Computed values

Formula, Functional, Shortest nearest-neighbor distance across the interface [Å]
Bi2Te3(0001) deposited on NdAlO3(01-12), r2SCAN+rVV10, 2.03